Calculated properties

Formula & Space group & System & Functional & Result \\
\hline
ordered Sb$_{2}$S$_{1.5}$Se$_{1.5}$ & Pm & biaxially strained by +2.4% in the (001) plane & PBE+D3(BJ) & longest Sb bond length in the first coordination shell 3.345 Å; relative change in the (001) interplanar spacing -2.010 % \\
Ga$_{3}$PAsSb & Imm2 & - & PBEsol & longest Sb bond length in the first coordination shell 2.590 Å \\
Bi$_{2}$Sb$_{4}$SeTe$_{8}$ & Cm & biaxially strained by +4.5% in the (100) plane & r2SCAN+D3(BJ) & longest Sb bond length in the first coordination shell 3.257 Å; relative change in the (100) interplanar spacing -4.719 % \\
ordered Ga$_{0.5}$Al$_{0.5}$As$_{0.5}$Sb$_{0.5}$ & Pmm2 & uniaxial [100] strain of -0.75% & PBEsol & longest Sb bond length in the first coordination shell 2.631 Å; mean transverse strain ε$_{trans}$ 0.183 % \\
TaSbO$_{5}$ & P2/m & biaxially strained by -1.2% in the (001) plane & PBEsol & longest Sb bond length in the first coordination shell 2.037 Å; relative change in the (001) interplanar spacing 0.692 % \\
In2Al2AsSb3 & Imm2 & at 0.5 GPa & r2SCAN & longest Sb bond length in the first coordination shell 3.043 Å; ΔV/V -1.020 % \\
In$_{2}$GaAsSb$_{2}$ & Imm2 & uniaxial [010] strain of +0.75% & PBE & longest Sb bond length in the first coordination shell 2.878 Å; mean transverse strain ε$_{trans}$ -0.189 % \\
Ru$_{3}$Sb$_{4}$ & C2/m & uniaxial [010] strain of +2.25% & PBEsol & longest Sb bond length in the first coordination shell 2.818 Å; mean transverse strain ε$_{trans}$ -0.920 % \\
Ga7P4Sb3 & Cm & +0.75% biaxial strain in the (001) plane & PBE & longest Sb bond length in the first coordination shell 2.699 Å; relative change in the (001) interplanar spacing -0.498 % \\
AlBNSb & Cm & uniaxial [010] strain of -1.5% & r2SCAN & longest Sb bond length in the first coordination shell 2.255 Å; mean transverse strain ε$_{trans}$ 0.386 % \\
AgSbPCl & Amm2 & at 1.5 GPa & PBE+D3(BJ) & longest Sb bond length in the first coordination shell 3.081 Å; ΔV/V -2.474 % \\
ordered In$_{0.8}$Ga$_{0.2}$As$_{0.6}$Sb$_{0.4}$ & Cm & biaxially strained by +0.8% in the (010) plane & PBEsol & longest Sb bond length in the first coordination shell 2.828 Å; relative change in the (010) interplanar spacing -0.537 % \\